First-principles data

formula & space group & case & measured & functional & remark & result \\
\hline
Ga$_3$AlP$_4$ & Cm, No. 8 & -2% biaxial strain in the (010) plane & - & DFT-r2SCAN & - & hole mass (harmonic mean over directions) 0.272 m_e; energy relative to the unstrained cell 10.38 meV/atom; mean in-plane stress, positive in tension -4.044 GPa \\
HgAlGaS4 & P2 & +4.5% shear strain between [010] and [100] & - & DFT-PBEsol & doubtful & hole mass (harmonic mean over directions) 0.508 m_e \\
BaSrTi$_2$O$_6$ & Amm2, No. 38 & at 4 GPa & - & DFT-PBEsol & doubtful & hole mass (harmonic mean over directions) 1.135 m_e \\
Rb3Ge3Br2ClI6 & Cm & -1.5% biaxial strain in the (001) plane & - & DFT-PBEsol & - & hole mass (harmonic mean over directions) 0.083 m_e; energy relative to the unstrained cell 1.490 meV/atom; mean in-plane stress, positive in tension -0.396 GPa \\
CaSO$_4$ & F$\bar{4}$3m, No. 216 & - & - & SCAN & doubtful: the differences between the cells may be largely numerical noise or rounding & hole mass (harmonic mean over directions) 4.059 m_e \\
LuTaO$_4$ & P$\bar{4}$m2, No. 115 & - & - & PW91 & - & hole mass (harmonic mean over directions) 1.442 m_e \\
Sn4SSe3 & Pm & - & - & DFT-PBE & doubtful & hole mass (harmonic mean over directions) 0.392 m_e \\
InAlSb$_2$ & P$\bar{4}$m2, No. 115 & +1% uniaxial strain along [100], other dimensions held & - & mBJ & - & hole mass (harmonic mean over directions) 0.159 m_e \\
Sc2Ge2S5 & P-3m1 & - & - & LDA (VWN) & - & hole mass (harmonic mean over directions) 0.631 m_e \\
InGaAl4N6 & P3m1 & +1.5% biaxial strain in the (0001) plane & - & DFT-PBEsol & - & hole mass (harmonic mean over directions) 0.783 m_e; energy relative to the unstrained cell 5.945 meV/atom; mean in-plane stress, positive in tension 5.573 GPa \\
SiO$_2$ & P1, No. 1 & -1% biaxial strain in the (001) plane & - & DFT-PBEsol & doubtful & hole mass (harmonic mean over directions) 4.956 m_e \\
pyrophanite (MnTiO$_3$) & - & -4.5% biaxial strain in the (0001) plane, other dimensions held & unstrained MnTiO3 (I, R-3): ordered moment 4.55 μB (for Mn, neutron diffraction) & DFT-r2SCAN & - & hole mass (harmonic mean over directions) 2.004 m_e; largest spin moment on one atom 4.325 μB; energy relative to the unstrained cell 70.84 meV/atom; mean in-plane stress, positive in tension -25.20 GPa \\
InGa$_3$Al$_2$As$_6$ & P3m1, No. 156 & -0.5% biaxial strain in the (11-20) plane & - & r2SCAN+rVV10 & - & hole mass (harmonic mean over directions) 0.223 m_e \\
CdZrN2 & R-3m & - & - & DFT-PBE & doubtful & hole mass (harmonic mean over directions) 0.626 m_e \\
Sc2GaAlO6 & R3 & +2.25% shear strain between [0001] and [1-100] & - & DFT-PBEsol & doubtful & hole mass (harmonic mean over directions) 1.526 m_e \\
SrF2 & Pnma & - & - & DFT-PBE & - & hole mass (harmonic mean over directions) 2.272 m_e \\
MgCdSSe & P3m1, No. 156 & +3.6% uniaxial strain along [11-20], other dimensions held & - & PBEsol+D3(BJ) & - & hole mass (harmonic mean over directions) 0.485 m_e \\
Al4GaN5 & R-3m & - & - & DFT (LDA) & - & hole mass (harmonic mean over directions) 0.994 m_e \\
Mg$_2$TlAlCl$_8$ & Cmmm, No. 65 & at 1.5 GPa & - & PBE+D3 & doubtful & hole mass (harmonic mean over directions) 0.603 m_e \\
Dion–Jacobson layered perovskite CsLaNb$_2$O$_7$ & - & +2% uniaxial strain along [100] & - & RPBE & doubtful & hole mass (harmonic mean over directions) 1.624 m_e \\
Pb$_3$GeSSe$_2$Te & - & two-dimensional (2D) nanosheet, -0.75% uniaxial strain along a shortest lattice vector & - & DFT-PBEsol & doubtful & hole mass (harmonic mean over directions) 0.342 m_e \\
Cd$_4$HgSe$_5$ & I$\bar{4}$m2, No. 119 & - & - & DFT-r2SCAN & - & hole mass (harmonic mean over directions) 0.172 m_e \\
rutile SnO2 & P42/mnm & -1.6% biaxial strain in the (001) plane & - & PBE+D3(BJ) & - & hole mass (harmonic mean over directions) 1.410 m_e; energy relative to the unstrained cell 6.083 meV/atom; mean in-plane stress, positive in tension -4.702 GPa \\
MgCdSn$_2$O$_6$ & Pmn2$_1$, No. 31 & +0.75% biaxial strain in the (001) plane & - & DFT-PBEsol & doubtful & hole mass (harmonic mean over directions) 1.751 m_e \\